Computed values

[r2SCAN+U] CoSbO4 [P2/c, no. 13]: magnetic moment per atom = 0.00 μB/atom
[r2SCAN] ZrFe5Ge [Pmma, no. 51] (remark: the magnetic order is undecided): magnetic moment per atom = 1.80 μB/atom